Computed values

formula; symmetry; case; theory; remark; result
CoFeNb2S2; Pm; -; PET-OMat-S (machine-learned potential); -; lowest optical phonon at the zone centre (negative if imaginary) 84.63 cm⁻¹
Al3Ga2InSb6; P31m; -1.2% uniaxial strain along [0001]; PBE; -; "lattice constant a 7.682 Å; lattice constant c 7.194 Å; density 4.813 g/cm³; mean distance to the nearest neighbour 2.692 Å; shortest distance from In to its first shell of neighbours 2.837 Å; longest distance from In to its first shell of neighbours 2.837 Å"
Cd2PCl; R3m; -; PBE+D3(BJ); without LO-TO splitting; top optical phonon 298 cm⁻¹
Ge2HfO8Si; P2; -; SevenNet-l3i5 (machine-learned potential); -; energy of formation -2.27 eV per atom
ZrMoC2; P4/mmm; -; revPBE; -; "density of states within about 0.2 eV of the Fermi level 0.440 states/eV per atom; mean Fermi velocity 6.076 10⁵ m/s"
Cl6CrK3Na; R-3m; at 2 GPa; PBEsol; -; "density of states within about 0.4 eV of the Fermi level 0.224 states/eV per atom; spin polarisation near the Fermi level 100 %; largest spin moment on one atom 3.580 μB"
HfKLaO6Pb; F-43m; -; PBEsol; -; volume 14.2 Å³ per atom
K2In3Ga3; R3m; -; PBE+D3; doubtful; density of states within about 0.2 eV of the Fermi level 0.263 states/eV per atom